Calculated properties

Q: What does PBE0-D3(BJ)/SMD//B3LYP-D4 give for the aqueous cleavage of the Ti-N bond of Ti(OH)3-NHTi(OH)3 (a cluster model of the oxidised surface of a nitride of Ti) by acid hydrolysis with H3O⁺ (3 further explicit waters, etchant at 1 mol/L, hydrolysis) (remark: this method missed its lab check; includes the metal's uptake of water; the metal may hold too few waters; forms with a further bridge, which can be much lower, were left out)?
A: The G_rel of the reactant complex (RC) at 25 °C, with the infinitely separated reactants set to zero is -31.3 kJ/mol and the Gibbs free energy of the product complex relative to the separated reactants at 25 °C is -87.9 kJ/mol.

Task: estimate the RPBE-D3//r2SCAN+rVV10 result for acetylacetone (enol) adsorbed on bare amorphous HfO2 (molecular adsorption, coverage 0.84 nm⁻²) (remark: not checked against measurements; one small patch, and a learned potential made the glass; at best metastable, as a reacted form is lower in r2SCAN+rVV10).
Answer: adsorption energy (negative if bound) -1.62 eV

Task: estimate the PBE0-D3(BJ) on r2SCAN+rVV10 geometries result for the reaction Hf-O + HCl → Hf-Cl + H-O of one molecule with one Hf-O bond in Hf2Si2O5N2 (amorphous) (one typical scissile bond (2.22 Å), attack at Hf bearing 4 O and 2 N, leaving-group O attached to 1 Si and 2 Hf at 93° and 135° to the scissile bond) (remark: a learned potential made the glass).
Answer: calculated electronic gap of the cell at k = 0 before the gas molecule enters 4.96 eV

Task: estimate the RPBE result for C diffusion along the Σ19 (331)[1-10] symmetric tilt grain boundary in fcc Cu (remark: the same calculation in r2SCAN missed its lab check).
Answer: activation energy Q for diffusion parallel to [1-10], incl. any defect formation 0.32 eV, activation energy Q for diffusion parallel to [11-6], incl. any defect formation 1.29 eV, activation energy in the easiest direction minus the bulk value -0.74 eV and effective boundary activation energy with segregation, Q_gb + E_seg, minus the bulk activation energy (lowest-Q direction) -1.38 eV

Q: What does r2SCAN+rVV10 give for the reaction Hf* + 4 F* + 3 HNMe2(g) → Hf vacancy + HfF(NMe2)3(g) + 3 HF(g) at a top Hf atom (originally bonded to 6 F) on (-111) HfF4 (surface unit cell of 1.78 nm²) (remark: this method missed its lab check on which materials etch)?
A: The energy of the overall reaction per atom removed is 6.41 eV.

Task: estimate the optB88-vdW on rev-vdW-DF2 geometries result for an ordered monolayer of the carboxylic acid C12H22O2 (R-COOH → RCOO* + ½ H2, R = undec-10-enyl) on bare Ta(110) (remark: not checked against measurements; a small difference, which magnifies errors; at one density or more, a carboxylate has bent over, and binds through its carbon too).
Answer: ΔE per added molecule (3.72 → 4.35 molecules/nm², ΔE < 0 favorable) -3.3 eV and ΔE per added molecule (4.35 → 5.21 molecules/nm², ΔE < 0 favorable) -3.4 eV

Q: What does RPBE//rev-vdW-DF2 give for Ni(Me-amd)2 adsorbed on Al/Ni-terminated NiAl(110) precovered with 5.5 C2H5 per nm² (1.64 nm² cell, Me-amd: N,N'-dimethylacetamidinate) (remark: the same calculation in rev-vdW-DF2 missed its lab check on clean surfaces; the layer rearranges into a lower form than its reference)?
A: The adsorption energy E_ads (negative = bound) is 0.45 eV.

Task: estimate the rev-vdW-DF2 on r2SCAN+rVV10 geometries result for one Kr atom in Ta2O5 (amorphous) (energetically preferred site in one glass model, centered 2.49 Å from the nearest atom of the unperturbed network, closest approach Kr–O at 2.79 Å) (remark: not checked against measurements; a learned potential made the glass).
Answer: ΔE_sol (free gas → dissolved state, negative if exothermic) 0.67 eV

Q: What does harmonic transition-state theory on r2SCAN+rVV10//rev-vdW-DF2 give for the reaction AlH(CH3)2* → Al(CH3)2* + H* on Al-terminated γ-TiAl(110) precovered with 4.4 N(CH3)2 per nm² (1.37 nm² surface supercell) (remark: the same calculation in rev-vdW-DF2 missed its lab check on clean surfaces' barriers; the layer rearranges into a higher form than its reference, and a lower one may exist; the slab's lower magnetic state isn't used)?
A: The log10 of the reverse rate coefficient in s⁻¹ per surface site at 300 °C, for unit coverages of the reacting species is 4.8 and the log10 of the reactive sticking coefficient at 300 °C, neglecting site blocking by the layer is 0.0.

Task: estimate the DD-PBE0 on HSE06 geometries result for Nb on Zr's site next to interstitial O in monoclinic ZrO2 (P21/c) (charge 0, spin 1/2, about C1 symmetry, nucleus: Zr with 8 O at 2.07 to 2.36 Å, 2.12 Å from the atom with the most spin) (remark: this charge is never the stable one; the isotropic part is numerically unsure by about 3 MHz; the isotropic part lacks core polarization).
Answer: a_iso(⁹¹Zr) 15.1 MHz

Task: estimate the PBEsol on HSE06 geometries result for a Si vacancy (charge 0; 2.1 Å into the Si from the interface; nearest its centre are Si at 1.3 Å, Si at 2.1 Å and Si at 2.2 Å) in a stack of SiO2/Si(001) under 1.5% biaxial compressive strain (remark: atoms' shifts narrowly missed their lab check; one small model of the interface).
Answer: defect-induced Si 2p core-level binding-energy shift without final-state effects, for an individual atom 1.3 Å from the defect centre 0.83 eV, defect-induced Si 2p core-level binding-energy shift without final-state effects, for an individual atom 2.1 Å from the defect centre 0.14 eV, defect-induced Si 2p core-level binding-energy shift without final-state effects, for an individual atom 2.2 Å from the defect centre -0.81 eV, defect-induced O 1s core-level binding-energy shift without final-state effects, for an individual atom 2.3 Å from the defect centre 0.10 eV, defect-induced Si 2p core-level binding-energy shift without final-state effects, for an individual atom 2.4 Å from the defect centre -0.24 eV and defect-induced O 1s core-level binding-energy shift without final-state effects, for an individual atom 2.9 Å from the defect centre -0.02 eV

Q: What does PBEsol give for the band of the bend of OH bonded to Si (one mode per cell) at the reacting site before the step O-H* + (O)2HfCl2* → (O)3HfCl* + HCl (earlier: HfCl4 binds at O-H and loses Cl as HCl, then the grafted group loses Cl as HCl to another O-H) on amorphous SiO2 slab bearing 4.1 OH per square nanometer of surface (1.5 nm² supercell) (remark: not checked against measurements; one small patch, and a learned potential made the glass; rough, from few k-points)?
A: The IR band intensity per simulation cell (sum over both field directions parallel to the surface) is 160 km/mol.

Q: What does PBEsol on r2SCAN geometries give for one impact of a neutral 25 eV Xe atom on half-monolayer O on Mo(110), (2×1) structure with O in threefold-coordinated hollow sites (0° incidence, aim 0.1 Å from the highest Mo atom, line of flight 1.77 Å from O at +1.1 Å and 1.78 Å from O at +1.1 Å relative to the top, T_slab = 0 K, at the peak of the force on the projectile) (remark: not checked against measurements; one trajectory, not a mean)?
A: The P.E. w.r.t. the resting slab and a non-interacting projectile is 11.88 eV.

Q: What does RPBE//r2SCAN+rVV10 give for the etch step (*N)2Si(OH)2 + H3PO4(g) → (*N)Si(OH)2(OPO(OH)2)···*NH (H3PO4 adding across the Si-N back bond; once the site has reacted with 1 H2O; the site also has a dative bond to *NH2) on β-Si3N4(0001) with a NH2 coverage of 6.0 nm⁻² and a NH coverage of 6.0 nm⁻² (surface unit cell of 1.50 nm²) (remark: r2SCAN+rVV10 missed its lab check on barriers; a higher saddle may lie on the way)?
A: The reaction barrier with respect to the adsorbed reactant is 0.97 eV, the TS energy relative to separated reactants is 0.33 eV, the activation energy of the reverse reaction, measured from an intermediate is 0.40 eV and the E_a,overall (largest rise from any state to a later one) is 1.03 eV.

Task: estimate the optB88-vdW//rev-vdW-DF2 result for Nb(CH₃)₃Cl₂* dissociation into Nb(CH₂)(CH₃)₂Cl₂* and H* on Si-terminated NbSi₂(101̄2) with 5.2 preadsorbed I atoms per nm² (1.53 nm² cell) (remark: the same calculation in rev-vdW-DF2 missed its lab check on clean surfaces' barriers; it binds differently on the clean surface).
Answer: ΔE_a,app (covered − clean), with gas-phase reference states 1.64 eV

Q: What does LAK ΔSCF on r2SCAN geometries give for a Ga atom (with a share of the trapped electrons; neighbours O at 1.96, 1.98 and 2.01 Å; H at 1.76 Å; nearest metal Ga at 2.43 Å; 1.36 Å from the defect) at an O vacancy holding one H (charge -1; as H on metal; the missing O was bonded to 2 Ga and 1 Zn; nearest metals Ga at 1.4 Å, Ga at 2.1 Å, Zn at 2.6 Å, Ga at 2.9 Å and Ga at 3.1 Å) in amorphous indium gallium zinc oxide with an atomic ratio of In:Ga:Zn = 1:2:1 (remark: not checked against measurements; a learned potential made the glass; it may ionize in a larger cell; metals trap two of the electrons, and in HSE06 such forms are almost never as stable as charge +1; without the cell's charged background, about 0.2 eV higher per unit of positive charge)?
A: The ΔE_B(Ga 2p) with respect to the pristine-film Ga average is -0.59 eV.